First-principles data

We ran r2SCAN meta-GGA on LaThZn2 (P4/mmm) and found that its volumetric mass density is 8.20 g/cm^3, its energy of cohesion is 3.46 eV per atom and its total density of states (TDOS) at EF is 0.923 per eV per atom.